Calculations on AgBiCa2O4 in Pmc21 with PBE yield a volume of 15.0 Å³/atom.
Calculations on FeNiReTi in P4mm with PBEsol yield a density of states within about 0.2 eV of the Fermi level of 1.178 states/eV per atom, a mean Fermi velocity of 2.018 10⁵ m/s, a spin polarisation near the Fermi level of -2.94 % and a largest spin moment on one atom of 1.478 μB.
Calculations on InPd2 in P63/mmc (at 6 GPa) with SCAN yield a computed band gap of 0.00 eV.
Calculations on CoFePd2 in P4/mmm with EAM (force field) yield a lowest optical phonon at the zone centre (negative if imaginary) of 135.9 cm⁻¹.
With PBEsol, we obtain for AlFeO6Sb2 in C2/m a volume of 11.0 Å³/atom.
Calculations on AlInO6Sc2 in R3 (R3 order with 100% unlike pairs) with PBE yield an energy relative to the R3 order with 54% unlike pairs of 9.415 meV/atom.
Calculations on Co3Ga3MnPb in R3 with MACE-MPA-0 (machine-learned potential) (remark: doubtful: it relaxed to a cell whose proportions differ from the given one's by over 8%) yield a bulk modulus of 106 GPa.
Calculations on BP2Sb in P3m1 (at 4.5 GPa) with rev-vdW-DF2 yield a volume of 17.8 Å³/atom.